{"formula": "Cu4Hg2Zn", "sg": "R-3", "xc": "r²SCAN", "D_calc [g/cm³]": 11.65, "formation energy with respect to competing phases [meV per atom]": 136, "cohesion energy [eV atom⁻¹]": 2.48, "DOS at EF [per eV per atom]": 0.33}
{"formula": "CaSc3CO3", "sg": "I4_132", "xc": "r²SCAN", "magnetic moment [Bohr magnetons per atom]": 0.0}
{"formula": "Sr3Ca6Sn2GeS12", "sg": "P3m1", "xc": "HSE06", "calculated energy gap [eV]": 1.4}
{"formula": "LiSc3O3N", "sg": "Pm-3m", "xc": "r²SCAN", "rigidity modulus [GPa]": 140, "Young's modulus E [GPa]": 337}
{"formula": "Pt2ZrSe4", "sg": "I4_1/a", "xc": "r2SCAN+rVV10 with the gap of HSE06, with independent particles", "k_film(248 nm)": 2.33, "Re(ñ) of the film at 248 nm": 3.08}
{"formula": "Ga6GeAs4Se5", "sg": "Imm2", "xc": "r²SCAN", "B0 [GPa]": 49}
{"formula": "Ba2SnSbO6", "sg": "I4/mmm", "case": "(001) surface", "xc": "r2SCAN+rVV10", "remark": "may be polar", "γ_surf [J m-2]": 0.9}
{"formula": "BaNiO2", "sg": "Cmcm", "case": "(010) slab, non-spin-polarized", "xc": "r2SCAN+U", "γ_surf [J m-2]": 0.7}
{"formula": "NpWO6", "sg": "I4/m", "xc": "r2SCAN+U", "magnetic moment [Bohr magnetons per atom]": 0.0}
{"formula": "SnBiSb2", "sg": "R3m", "xc": "r²SCAN", "magnetic moment [Bohr magnetons per atom]": 0.0}
{"formula": "LiLa2Mg16", "sg": "R3m", "case": "(0001) slab", "xc": "r²SCAN", "γ_surf [J m-2]": 0.8}
{"formula": "YAl3O6", "sg": "C2/m", "xc": "r²SCAN", "B0 [GPa]": 162}